Simulation summary

Within r2SCAN, a Zn atom (bonded to 4 O; 3.81 Å from the defect) at interstitial H (charge -1; as a hydroxyl; nearest metals Ga at 2.4 Å, Zn at 2.5 Å, Ga at 2.5 Å, Zn at 2.7 Å and Zn at 2.8 Å) in a-InGaZnO4 obtained at a quenching rate of 3 K ps⁻¹ (remark: such values missed their lab check; a learned potential made the glass; it may ionize in a larger cell; metals trap two of the electrons, and in HSE06 such forms are almost never as stable as charge +1; includes a lasting rearrangement of the glass; the sign means little, as η is near 1) is found to have a zinc-67 quadrupolar coupling C_Q of 15.0 MHz and an asymmetry ηQ of the quadrupole coupling tensor of 0.94.